Simulation summary

Q: What does transition-state theory on PBEsol give for a single Co adatom on the Al(111) surface whose outermost layer is one-quarter Si (remark: not checked against measurements; the adatom is metastable, as it's lower once it enters or rearranges the surface; it's partly embedded in the top layer; the added element's arrangement is assumed; the prefactor is assumed, and may be tenfold off; only a scale, as the barrier is under 3 kT)?
A: The single-path rate of place exchange between adatom and surface atom at 25 °C is 2.4e+12 s⁻¹, the single-path rate of place exchange between adatom and surface atom at 100 °C is 3.7e+12 s⁻¹, the single-path rate of place exchange between adatom and surface atom at 250 °C is 6.4e+12 s⁻¹ and the single-path rate of place exchange between adatom and surface atom at 400 °C is 9.3e+12 s⁻¹.

Task: estimate the transition-state theory on RPBE with r2SCAN+rVV10's prefactor result for a single W adatom on Mo(110) with Ir in a quarter of its top layer (remark: not checked against measurements; the added element's arrangement is assumed; the prefactor is assumed, and may be tenfold off).
Answer: single-path rate of place exchange between adatom and surface atom at 25 °C 2.9e-14 s⁻¹, single-path rate of place exchange between adatom and surface atom at 100 °C 4.7e-09 s⁻¹, single-path rate of place exchange between adatom and surface atom at 250 °C 0.0042 s⁻¹ and single-path rate of place exchange between adatom and surface atom at 400 °C 8.3 s⁻¹

Q: What does transition-state theory on RPBE with PBEsol's prefactor give for a Nb adatom on Pd(100) (remark: the same calculation in r2SCAN+rVV10 missed its lab check on barriers; the adatom is metastable, as it's lower once it enters or rearranges the surface; the program warned about an electronic state; the slab's magnetism may be an artefact; the prefactor is assumed, and may be tenfold off)?
A: The single-path rate of place exchange between adatom and surface atom at 25 °C is 7.3e+09 s⁻¹, the single-path rate of place exchange between adatom and surface atom at 100 °C is 2.6e+10 s⁻¹ and the single-path rate of place exchange between adatom and surface atom at 250 °C is 1.1e+11 s⁻¹.

Q: What does transition-state theory on PBEsol with r2SCAN+rVV10's prefactor give for a single Co adatom on Cu(100) with Pt in a quarter of its top layer (remark: not checked against measurements; the added element's arrangement is assumed; the prefactor is assumed, and may be tenfold off)?
A: The single-path rate of place exchange between adatom and surface atom at 25 °C is 0.00051 s⁻¹, the single-path rate of place exchange between adatom and surface atom at 100 °C is 0.79 s⁻¹, the single-path rate of place exchange between adatom and surface atom at 250 °C is 3400 s⁻¹ and the single-path rate of place exchange between adatom and surface atom at 400 °C is 350000 s⁻¹.

Task: estimate the transition-state theory on RPBE with PBEsol's prefactor result for an isolated Mo adatom on one Ru layer pseudomorphic with Pt(111) (remark: not checked against measurements; the added element's arrangement is assumed; the prefactor is assumed, and may be tenfold off).
Answer: single-path rate of place exchange between adatom and surface atom at 25 °C 150 s⁻¹, single-path rate of place exchange between adatom and surface atom at 100 °C 17000 s⁻¹, single-path rate of place exchange between adatom and surface atom at 250 °C 3.8e+06 s⁻¹ and single-path rate of place exchange between adatom and surface atom at 400 °C 7.5e+07 s⁻¹

Q: What does transition-state theory on r2SCAN+rVV10 with PBEsol's prefactor give for a Nb adatom on Rh(110) (remark: this method missed its lab check on barriers; the adatom is metastable, as it's lower once it enters or rearranges the surface; the slab's magnetism may be an artefact; the prefactor is assumed, and may be tenfold off)?
A: The single-path rate of place exchange between adatom and surface atom at 25 °C is 4.5e+07 s⁻¹, the single-path rate of place exchange between adatom and surface atom at 100 °C is 3.8e+08 s⁻¹, the single-path rate of place exchange between adatom and surface atom at 250 °C is 4.2e+09 s⁻¹ and the single-path rate of place exchange between adatom and surface atom at 400 °C is 1.6e+10 s⁻¹.

Q: What does transition-state theory on PBEsol with r2SCAN+rVV10's prefactor give for a Co adatom on Ag(110) (remark: the same calculation in r2SCAN+rVV10 missed its lab check on barriers; the adatom is metastable, as it's lower once it enters or rearranges the surface; the prefactor is assumed, and may be tenfold off)?
A: The single-path rate of place exchange between adatom and surface atom at 25 °C is 6.9e+06 s⁻¹, the single-path rate of place exchange between adatom and surface atom at 100 °C is 9e+07 s⁻¹, the single-path rate of place exchange between adatom and surface atom at 250 °C is 1.7e+09 s⁻¹ and the single-path rate of place exchange between adatom and surface atom at 400 °C is 8.6e+09 s⁻¹.

Q: What does transition-state theory on r2SCAN+rVV10 give for a single W adatom on the Ru(0001) surface whose outermost layer is one-quarter Au (remark: not checked against measurements; the program warned about an electronic state; the slab's magnetism may be an artefact; the added element's arrangement is assumed; the prefactor is assumed, and may be tenfold off)?
A: The single-path rate of place exchange between adatom and surface atom at 25 °C is 1.7e-26 s⁻¹, the single-path rate of place exchange between adatom and surface atom at 100 °C is 7.8e-19 s⁻¹, the single-path rate of place exchange between adatom and surface atom at 250 °C is 4.3e-10 s⁻¹ and the single-path rate of place exchange between adatom and surface atom at 400 °C is 3e-05 s⁻¹.